Simulation summary

Compound  Case  Method  Remark  Result
fluorinated monoclinic HfO2(-111), with 18.3 F per nm²  ligand transfer F* + SnCl4 → Cl* + SnFCl3, which hands Cl to a top Hf atom (originally bonded to 5 F and 3 O), 1.31 nm² cell  r2SCAN+rVV10  the starting site has a lower form; the surface is metastable, as it has a lower form  ZPE correction to E_ads before reaction 0.01 eV; reaction ZPE change, ΔZPE_rxn (separated products minus separated reactants) -0.01 eV
amorphous indium gallium zinc oxide with an atomic ratio of In:Ga:Zn = 1:4:1  O atom (neighbours Ga at 1.87 Å (which has 4 O), Zn at 1.92 Å (4 O), In at 2.21 Å (6 O)), pristine structure from quench run 1, 1 eV line broadening, absolute energy scale set by the measured peak of ZnO  r2SCAN with half a core hole  such values missed their lab check; a learned potential made the glass  rising-edge energy at 0.25 Mb in the O K-edge absorption spectrum 531.85 eV; normalized first moment of the O K-edge XAS spectrum over 528–548 eV 538.66 eV; E_peak (O K-edge XAS, peak 1 of 3) 534.2 eV; O K-edge photoabsorption peak location (no. 2 of 3) 537.5 eV; O K-edge XAS peak energy E_peak (3rd of 3) 542.7 eV
the reaction Ru(C2H5)Cp(CO)2* → Ru(cyclo[CCHCHCHCH])(C2H5)(CO)2* + H* on Ru(10-15) precovered with 8.9 CO per nm²  1.69 nm² cell  optB88-vdW//rev-vdW-DF2  the same calculation in rev-vdW-DF2 missed its lab check on clean surfaces' barriers; the barrier may be far too high, as the path may not begin at the reactant's lowest pose; it binds differently on the clean surface  change in transition-state energy from the clean surface, with both energies relative to the gas 1.96 eV
Si–N bond cleavage by aqueous H₂PO₄⁻ in the silicon nitride cluster model Si(NH₂)₂(OH)-NH₂  1 M etchant, 3 more waters treated explicitly, associative channel  ωB97M-V/SMD//B3LYP-D4  this method missed its lab check  relative electronic energy of the pre-reactive complex (separated reactants set to zero) -59.5 kJ/mol; electronic energy of the first saddle point (Si–O bond formation) measured from the separated reactants -39.7 kJ/mol; E_elec rel. to isolated reactants (INT, adduct) -103.7 kJ/mol; second-step (Si–N bond scission) transition-state electronic energy relative to the reactants at infinite separation -72.8 kJ/mol; ΔE_elec of the product complex vs. separated reactants -153.5 kJ/mol
the aqueous cleavage of the Ge-Si bond of GeH2(SiH3)-SiH3 (a cluster model of SiGe) by F⁻  4 further explicit waters, etchant at 1 mol/L, direct path with no adduct  r2SCAN-D4/SMD//B3LYP-D4  this method missed its lab check; ωB97M-V's barriers for Ge and SiGe are far above those from measured etch rates  Gibbs energy of activation at 25 °C taken as the largest increase from the reactants or any preceding minimum 173.0 kJ/mol; log10 of the per-bond transition state theory rate in s⁻¹ at 25 °C in 1 M etchant -17.5
V_Al + H near the interface of a-Al₂O₃ on a-InGaZnO₄  1.8 Å deep in a-Al₂O₃, measured from interface 1  HISS  one site in one model; the passivant doesn't stay bonded at the defect; its depth differs with its charge; not checked against measurements  binding energy with respect to atomic H (positive = exothermic binding), q = 0 → 0 5.82 eV; H binding energy with EF at the valence band edge of a-InGaZnO₄ (free-atom reference, positive = bound) 5.82 eV; H binding energy with EF at midgap of a-InGaZnO₄ (free-atom reference, positive = bound) 5.30 eV
otherwise H-terminated Si(111)  band of the Si-Si stretch of SiH2 bonded to two Si (mixed with the Si-Si stretch of SiH3 bonded to Si; one mode per cell) at the reacting site after the step Si2H6(g) → Si2H5* + H* (at two neighbouring top atoms (bare Si and bare Si)), computational cell 1.2 nm² in area  rev-vdW-DF2  the product may have lower forms  average bond length for the stretching mode 2.359 angstrom
H interstitial near SiO₂ on both polar faces of Al₀.₂₅Ga₀.₇₅N  1.5 Å inside a-SiO₂, from interface 1, the metal face (0001) of Al₀.₂₅Ga₀.₇₅N against SiO₂, bonded to 1 N in the +1 charge state and to 1 Al in the -1 state  HISS  one site in one model; the H stays a proton, with its electrons on the stack's own atoms; its depth differs with its charge; the same calculation in HSE06 missed its lab check  defect effective U parameter centered on charge state 0 -2.17 eV
SiOC(CH3)(CHC(CH3)(O)) adsorbed on Rh(100)  -  optB88-vdW//rev-vdW-DF2  the same calculation in rev-vdW-DF2 missed its lab check  energy of formation from CH₄(g), H₂O(g), SiH₄(g) and H₂(g) 1.61 eV
an SnS-type monolayer of SnS  at +2% biaxial strain, in a form that is relaxed from a start with the two planes slid opposite ways, and the metals close together between the chalcogens, on the polar form's lattice  DFT-r2SCAN  not checked against measurements  energy relative to the polar phase 263.92 meV per 4-atom cell
silanol-terminated SiO₂(101) in the α-cristobalite structure, αOH = 4.9 OH/nm² (single silanols only)  reaction O-WCl4* + NH3 → O-WCl3(NH2)* + HCl (co-reactant's ligand exchange; following O-H* + WCl5 → O-WCl4* + HCl; the grafted W is bonded to one O and one OH of the surface), slab model with a 1.63 nm² lateral cell  transition-state theory on r2SCAN+rVV10  this method missed its lab check on barriers; a lower path may exist; the products lie above the transition state; the saddle may be that of another motion  log10[k(100 °C)/s⁻¹], starting from the adsorbed state -6.3; log10[k(200 °C)/s⁻¹], starting from the adsorbed state -1.9; log10[k(300 °C)/s⁻¹], starting from the adsorbed state 1.0; log10[k(400 °C)/s⁻¹], starting from the adsorbed state 3.0
a-Ga-Zn-O (cation ratio Ga:Zn = 5:1)  Ga atom (bonded to 4 O; 3.66 Å from the defect) at interstitial H (charge -1; as a hydroxyl; nearest metals Ga at 2.3 Å, Ga at 2.5 Å, Ga at 2.6 Å, Zn at 2.7 Å and Ga at 2.9 Å)  DFT-r2SCAN  not checked against measurements; a learned potential made the glass; metals trap two of the electrons; without the cell's charged background, about 0.2 eV higher per unit of positive charge; with the core hole its sign may differ  Ga 1s XPS binding energy shift (initial-state approximation) referenced to the mean of all Ga sites in the defect-free film 0.04 eV; initial-state Ga 1s core-level binding energy shift relative to the same atom in the defect-free structure 0.19 eV